DFT results

- Ir at the Σ13 (510)[001] STGB in bcc Mo, one solute atom per 0.76 nm²: PBEsol (remark: the same calculation in r2SCAN missed its lab check) segregation energy from a substitutional site in bulk Mo (negative if bound) (most stable site) -0.93 eV